formula; space group; system; functional; remark; specific surface energy [J/m^2]
(121)-oriented YPd₂Cu₂Ag surface; Imm2, #44; -; DFT-r2SCAN; -; 1.51
SrIrAl4Si2; P4/mmm; (102) surface; DFT-r2SCAN; -; 1.04
MnAu; P4/mmm; (211) surface; DFT-r2SCAN; -; 1.32
(101)-oriented Zr₃NiAs₂ surface; Pnma, #62; spin polarisation off; DFT-r2SCAN; -; 1.73
(010)-oriented CsGaS₂-mC16 surface; C2/c, #15; -; DFT-r2SCAN; -; 0.11
(202̄1)-oriented Ti₂SiN surface; P6₃/mmc, #194; -; DFT-r2SCAN; -; 1.82
(103)-oriented Nb₄WSi₃ surface; I4/mcm, #140; -; DFT-r2SCAN; -; 2.62
(100)-oriented V₃Mn₄Al surface; Pmmm, #47; -; DFT-r2SCAN; -; 2.04
(121)-oriented Ca₈ZrTi₇O₂₄ surface; I4/m, #87; -; DFT-r2SCAN; -; 1.23
(331)-oriented double perovskite Ba₂CoWO₆ surface; -; -; DFT-r2SCAN; may be polar; 1.08
(001)-oriented Sc₂MgRh₄Ge₃ surface; P4̄m2, #115; -; DFT-r2SCAN; perhaps lowered by a distortion; 1.24
(310)-oriented A15 Zr₃Au surface; Pm3̄n, #223; -; DFT-r2SCAN; -; 1.94
(001)-oriented RuAl₂ surface; I4/mmm, #139; -; DFT-r2SCAN; -; 1.77
BiSc8S4; I4/m; (310) surface; r2SCAN+rVV10; perhaps lowered by a distortion; 1.11
(112)-oriented UFeGa₅ surface; P4/mmm, #123; -; DFT-r2SCAN; -; 1.54
(111)-oriented YHf₃O surface; Pm3̄m, #221; -; DFT-r2SCAN; -; 1.20
(101̄0)-oriented Au₂InAlO₄ surface; P3̄m1, #164; -; DFT-r2SCAN; -; 0.59
(210)-oriented La₃AuO surface; Pnma, #62; -; DFT-r2SCAN; -; 0.95
(201)-oriented TmNiSn surface; Pnma, #62; spin polarisation off; r2SCAN+rVV10; -; 1.59
(010)-oriented ZrS₅ surface; Cmcm, #63; -; r2SCAN+D4; -; 0.12
(011̄2)-oriented Sc₈CN₃ surface; R3̄m, #166; -; DFT-r2SCAN; -; 1.30
(110)-oriented Cd₃Al₂Ge₃O₁₂ garnet surface; -; -; r2SCAN+rVV10; -; 1.69
Dy3Sb5O12; I-43m; (211) surface; DFT-r2SCAN; -; 0.90
(001)-oriented Cu₂MgO₄ surface; I4₁/amd, #141; -; r2SCAN+U; may be polar; 1.01